H-terminated Si(111) (one H per surface Si atom), etch step (*Si)3SiBr + HF(g) → (*Si)2SiBrF + *SiH (HF breaking the Si-Si back bond), simulation cell of 1.15 nm²
functional: HSE06-D3(BJ)//r2SCAN+rVV10
remark: not checked against measurements
reactant adsorption energy (negative if bound): -0.21 eV